{"compound": "Ta4Ni2Pt3", "space_group": "#65", "method": "r2SCAN meta-GGA", "V/N [Å³ per atom]": 15}
{"compound": "NaInTe", "space_group": "#62", "method": "r2SCAN meta-GGA", "shear elastic modulus [GPa]": 10, "E-modulus [GPa]": 25}
{"compound": "Ni48Ag13Ge17", "space_group": "#143", "method": "r2SCAN meta-GGA", "remark": "the magnetic order is undecided", "largest site-resolved magnetic moment [μ_B]": 0.06, "saturation magnetization [T]": 0.02, "Fermi-level spin polarization magnitude [%]": 25, "energy advantage of parallel spin alignment over the best alternative arrangement [meV per magnetic atom]": 0.0}
{"compound": "AgCuAl2Se4", "space_group": "#121", "system": "(103) facet", "method": "r2SCAN meta-GGA", "surface energy γ [J/m2]": 0.4}
{"compound": "Ba2ScGaSe5", "space_group": "Cmc21", "method": "r2SCAN meta-GGA", "magnetic moment [Bohr magnetons per atom]": 0.0}
{"compound": "Tl3TaSe4 (thallium tantalum selenide)", "space_group": "#217", "method": "r²SCAN+rVV10", "heat of formation [eV per atom]": -0.7}
{"compound": "Ca8(OH)14Te·H2O", "space_group": "#1", "method": "r²SCAN+rVV10", "compression modulus [GPa]": 24}
{"compound": "Rh2InSn3", "space_group": "#42", "method": "r2SCAN meta-GGA", "shear elastic modulus [GPa]": 55, "E-modulus [GPa]": 143}
{"compound": "Ti6Co7Al17", "space_group": "Fm-3m", "method": "r2SCAN meta-GGA", "heat of formation [eV per atom]": -0.5}
{"compound": "ZrNiSi2", "space_group": "#129", "system": "(102) facet", "method": "r2SCAN meta-GGA", "surface energy γ [J/m2]": 1.7}
{"compound": "LuIn3O6", "space_group": "#147", "method": "r2SCAN meta-GGA", "shear elastic modulus [GPa]": 69, "E-modulus [GPa]": 183}
{"compound": "LiHg2GaSe4", "space_group": "#33", "method": "r2SCAN meta-GGA", "shear elastic modulus [GPa]": 16, "E-modulus [GPa]": 43}
{"compound": "ordered Cs0.875Rb0.125", "space_group": "#225", "method": "r2SCAN meta-GGA", "V/N [Å³ per atom]": 120}
{"compound": "KSiON", "space_group": "#64", "system": "(010) facet", "method": "r2SCAN meta-GGA", "remark": "on (010), next to K and N", "activation barrier Ea for dissociative adsorption of H2(g) calculated with the r2SCAN functional [eV]": 0.17, "activation barrier Ea for H2(ads) dissociation calculated with the r2SCAN functional [eV]": 0.26, "H2 dissociation TS energy (r2SCAN) [eV]": 0.17, "final-state energy for H2 dissociation onto adjacent sites (r2SCAN) [eV]": 0.06}
{"compound": "CoRu3", "space_group": "P63/mmc", "method": "r2SCAN meta-GGA", "compression modulus [GPa]": 288}
{"compound": "Li2ZnMo2O8", "space_group": "R3", "system": "(0001) surface, on: cation", "method": "r2SCAN meta-GGA", "Ead of H2O on a metal(loid) cation [eV]": -1.01, "Ead of NH3 on a metal(loid) cation [eV]": -1.31, "E_ads(H2O) − E_ads(NH3) on a metal or metalloid ion [eV]": 0.30}